Task: estimate the r²SCAN result for Rb2LiVO4 (Cmc21).
Answer: shear modulus 10 GPa and Young modulus 26 GPa

Q: What does HSE give for monoclinic Sn2Ba3P4 (P21/c, No. 14)?
A: The calculated minimum vertical gap between the valence and conduction bands is 1.46 eV and the calculated Eg^SOC is 1.36 eV.

Q: What does r2SCAN+rVV10 give for monoclinic SrLi2I4 (C2/m, No. 12)?
A: The theoretical density is 3.80 g/cm3, the energy above the convex hull of competing phases is 26 meV/atom and the cohesion energy is 3.16 eV atom⁻¹.

Task: estimate the r2SCAN+rVV10 result for monoclinic ThTl2Se3 (P21/m, No. 11).
Answer: formation enthalpy -1.2 eV atom⁻¹

Q: What does r2SCAN, at 300 K with vibrations give for hexagonal dihafnium selenide (Hf2Se) (P63/mmc, No. 194)?
A: The V(300 K) from r2SCAN with phonon contributions is 21.03 Å^3/atom.

Q: What does r²SCAN give for Hf2TcRu (Fm-3m)?
A: The theoretical density is 13.62 g/cm3, the energy above the convex hull of competing phases is -4 meV/atom, the cohesion energy is 7.02 eV atom⁻¹ and the density of states at the Fermi energy is 0.54 per eV per atom.

Task: estimate the r²SCAN result for hexagonal Pt5La (P6/mmm, No. 191).
Answer: shear modulus 76 GPa and Young modulus 203 GPa

Task: estimate the r²SCAN result for hexagonal Mg5Ca (P-62m, No. 189).
Answer: formation enthalpy 0.0 eV atom⁻¹